Simulation summary

| crystal | space group | case | functional | fractional contribution of the wave-like channel to κph at T = 300 K from the BTE using a machine-learning potential (MLP) [%] | proportion of heat-carrying phonon scattering due to 4-phonon interactions at 300 K (Peierls-Boltzmann equation, machine-learning force field) [%] | phonon mean free path at which the normalized cumulative κL reaches 0.5 (BTE with an MLFF, T = 300 K) [nm] | lattice contribution to the a-axis thermal conductivity at 300 K (MLFF + BTE) [W/m-K] | κL along b at 300 K (BTE, MLIP) [W/m-K] | κL along c at 300 K (MLIP-BTE) [W/m-K] |
|---|---|---|---|---|---|---|---|---|---|
| NiCo2As2O8 | C2/m | temperature: 300 | Boltzmann equation in PET-OMat, on a structure that the potential relaxed and DFT didn't | 3.89 | 3.8 | 38.4 | 8.17 | 8.15 | 8.85 |